{"compound": "InGa2Sb3", "space_group": "P1", "system": "neutral Sb vacancy (V_Sb) (site 3 of 6), supercell size: 24 atoms, reference: pure elements", "method": "GGA-PBE", "remark": "doubtful: it includes the strain energy of another functional's geometry", "formation enthalpy [eV]": 1.35}
{"compound": "InAlS3", "space_group": "R-3", "method": "PBE+D3", "hole effective mass (harmonic mean over directions) [mₑ]": 0.726}